r²SCAN+rVV10, against HSE06's band edges run on CdMgTe2 (P-4m2, no. 115), Sb on the Te site finished: ionization energy of the deepest defect level, measured from the nearer band edge = 0.91 eV, acceptor transition level of the dopant relative to the valence-band maximum = 0.91 eV
r²SCAN, against HSE06's band edges run on Bi2O2S (Pnnm), Ti on Bi's site finished: ionization energy of the deepest defect level, measured from the nearer band edge = 0.59 eV
r²SCAN, against HSE06's band edges run on low-pressure Mg3BN3, Al at an interstitial site finished: ionization energy of the deepest defect level, measured from the nearer band edge = 1.26 eV
r²SCAN, against HSE06's band edges run on TaAlO4 (Pbcn, no. 60), Ga at an interstitial site finished: ionization energy of the deepest defect level, measured from the nearer band edge = 0.89 eV
r²SCAN, against HSE06's band edges run on Al3GaO6 (R-3, no. 148), Mg at an interstitial site finished: ionization energy of the deepest defect level, measured from the nearer band edge = 1.26 eV
r²SCAN+rVV10, against HSE06's band edges run on HgK6Se4 (P63mc, no. 186), As on the Se site finished: ionization energy of the deepest defect level, measured from the nearer band edge = 0.91 eV, donor CTL below the CB minimum = 1.43 eV, acceptor transition level of the dopant relative to the valence-band maximum = 1.35 eV
r²SCAN, against HSE06's band edges run on Mg3HgS4 (P-43m), interstitial B finished: ionization energy of the deepest defect level, measured from the nearer band edge = 1.16 eV
r²SCAN, against HSE06's band edges run on SnTaO3 (C2), interstitial Co finished: ionization energy of the deepest defect level, measured from the nearer band edge = 0.03 eV
r²SCAN+rVV10, against HSE06's band edges run on ScNa3Br6 (P-31c, no. 163), H at an interstitial site finished: ionization energy of the deepest defect level, measured from the nearer band edge = 1.80 eV, donor CTL below the CB minimum = 1.80 eV, acceptor charge transition level referenced to the VBM = 3.01 eV, formation energy of H_i⁺ at the VBM = -0.35 eV
r²SCAN, against HSE06's band edges run on Ta7LaO19 (P-6c2, no. 188), Ga at an interstitial site finished: ionization energy of the deepest defect level, measured from the nearer band edge = 1.40 eV
r²SCAN+rVV10, against HSE06's band edges run on BaErAuSe3 (Cmcm), interstitial H (remark: 4f levels left out) finished: ionization energy of the deepest defect level, measured from the nearer band edge = 0.87 eV, donor CTL below the CB minimum = 0.87 eV, acceptor charge transition level referenced to the VBM = 1.05 eV
r²SCAN+rVV10, against HSE06's band edges run on GeAsSe (Pnna, no. 52), H at an interstitial site finished: ionization energy of the deepest defect level, measured from the nearer band edge = 0.67 eV, donor CTL below the CB minimum = 0.67 eV, acceptor charge transition level referenced to the VBM = 1.60 eV, formation energy of H_i⁺ at the VBM = 0.24 eV
r²SCAN, against HSE06's band edges run on zinc-blende BP (F-43m), Si on P's site finished: ionization energy of the deepest defect level, measured from the nearer band edge = 0.21 eV, acceptor transition level of the dopant relative to the valence-band maximum = 0.21 eV
r²SCAN, against HSE06's band edges run on Mo4Lu2O15 (P21/c, no. 14), Si at an interstitial site finished: ionization energy of the deepest defect level, measured from the nearer band edge = 2.28 eV
a hydrogen-like model (on r²SCAN's band mass) run on SnGe4Te4Se (R3m, no. 160), As on the Te site (remark: a hydrogen-like estimate) finished: ionization energy of the deepest defect level, measured from the nearer band edge = 0.00 eV, As acceptor binding energy measured from the VBM = 0.00 eV
r²SCAN, against HSE06's band edges run on PdMgF6 (R-3, no. 148), Li on the Mg site finished: ionization energy of the deepest defect level, measured from the nearer band edge = 1.43 eV, acceptor transition level of the dopant relative to the valence-band maximum = 1.43 eV